## Si-I, Zn substitutional adjacent to a C substitutional (Zn_Si–C_Si), charge 0, spin 1, about C3v symmetry, nucleus: Si with 4 Si at 2.35 to 2.37 Å, 3.86 Å from the atom with the most spin, mean of 6 alike
PBEsol on HSE06 geometries results
remark: the isotropic part lacks core polarization
isotropic hyperfine interaction with the ²⁹Si nucleus: -6.03 MHz
²⁹Si dipolar hyperfine coupling T (A∥ = a_iso + 2T): -2.09 MHz